Simulation summary

Crystal  Space group  Functional  Direction-averaged hole mass m_h (harmonic mean) [m0]
orthorhombic TiSiO4  Cmmm  GGA-PBEsol  1.751